## Al5NP3As(010) surface [Imm2, #44], slab thickness = 7.5 Å
DFT (PBEsol) results
mean nearest-neighbour (NN) spacing: 2.207 Å
vertical distance between the film's topmost and bottommost nuclei: 6.812 Å
smallest interatomic separation: 1.867 Å

## HfRu2FeC [P4/mmm, #123]
AM05 results
average DOS within approximately ±0.4 eV of the Fermi level: 0.538 states/eV per atom

## Ti2VGe2(100) surface [P4/mbm, #127], slab thickness = 13.1 Å
r2SCAN meta-GGA results
net spin moment: 0.4 μB/atom

## MoVSe4 [Pm, #6], ultrathin sheet, number of layers: 1
r2SCAN meta-GGA results
workfunction: 5.5 eV

## Li3NbO4(100) surface [I4/mmm, #139], slab thickness = 4.1 Å
optB88-vdW results
remark: doubtful: it includes the strain energy of another functional's geometry
E_surf: 0.6 J/m²

## HfTaN(100) surface [P4/nmm, #129], slab thickness = 8.2 Å
HSE06 hybrid DFT results
workfunction: 3.3 eV

## FeAl6 [Cmcm], Co substituting for Al (site 3 of 3), 1 in 24
TM results
remark: doubtful: it includes the strain energy of another functional's geometry
substitution energy E_sub: 0.2 eV

## SrAu2SnS4 [I222, #23]
DFT (PBEsol) results
V/N: 24 A^3/atom